DFT results

crystal & space group & functional & formation energy from the elements [eV per atom] \\
\hline
K2ScPuO6 & Fm-3m & r2SCAN+U & -2.7 \\